DFT-r2SCAN predicts that GdRh3B (Pm-3m) has a nearest neighbours (Rh–B) of 2.10 Å and a nearest neighbours (Gd–Rh) of 2.96 Å. r²SCAN+U predicts that CsLi2CeCl6 (R-3) has a volume of 32.7 Å³ per atom. DFT-r2SCAN gives Pt2ZrIn (P63/mmc) a formation energy of -0.96 eV per atom. DFT-HSE06 predicts that MgIn2Te4 (I-42m) has a calculated band gap of 1.52 eV. DFT-r2SCAN gives LaAcO2Te (I4mm) a bulk modulus of 68 GPa. r²SCAN+rVV10 predicts that MgTe2F10 (Ibam) has a field gradient Vzz (Mg) of 1.48 ×10²¹ V/m², a field gradient's asymmetry (Mg) of 0.45, a quadrupole coupling size (Mg) of 7.10 MHz, a highest NQR line (Mg) of 2.06 MHz, a field gradient Vzz (Te) of -44.4 ×10²¹ V/m² and a field gradient's asymmetry (Te) of 0.01. r²SCAN+rVV10 predicts that Au2TiTe3 (C2/m) has a volume of 25.5 Å³ per atom. DFT-r2SCAN gives ScNb2Ge2 (P4/mbm) a colour CIELAB (L*) of 77, a colour CIELAB (a*) of -1, a colour CIELAB (b*) of 2 and a colour CIELAB (C*) of 2. DFT-r2SCAN gives SrAlF6 (R-3m) a formation energy of -3.46 eV per atom. DFT-r2SCAN gives TiTa2W (P4/mmm) a states at Fermi level with spin-orbit coupling of 0.99 per eV per atom and a cohesive energy with spin-orbit coupling of 6.83 eV/atom. r²SCAN+rVV10 gives Cm2GeCl2 (P-3m1) an energy above hull of 9 meV/atom, a cohesive energy of 4.77 eV/atom, a density of 7.71 g/cm³, a net moment of 0.00 μB per formula unit and a formation energy with spin-orbit coupling of -1.746 eV/atom. r²SCAN+rVV10 predicts that C16H15FO4 (P-1) has an energy above hull of 205 meV/atom, a cohesive energy of 5.05 eV/atom and a density of 1.51 g/cm³. DFT-r2SCAN gives ZnAtO3(OH) (Cc) an electrons per atom (filled shells, H 1s) of 0.3 and a band centre from the valence band top (filled shells, H 1s) of -6.24 eV. DFT-r2SCAN predicts that Sc2RuAl4Ge2 (I4/mmm) has an interband ε2 (0.5 eV) of 40, an interband ε2 (0.75 eV) of 26, an interband ε2 (1 eV) of 26, an interband ε2 (1.25 eV) of 18, an interband ε2 (1.5 eV) of 17 and an interband ε2 (2 eV) of 15. r²SCAN+rVV10 shifted to the HSE06 gap gives K2Tb2ZrSe6 (C2/m) a refractive index at 589 nm (perpendicular to the ab plane) of 2.41, a refractive index at 589 nm (along a) of 2.78 and a refractive index at 589 nm (along b) of 2.80. DFT-r2SCAN gives MgCrN2 (P63/mmc) a mean Bader basin volume (Mg) of 4.3 Å³, a mean Bader basin volume (Cr) of 7.4 Å³ and a mean Bader basin volume (N) of 11.5 Å³.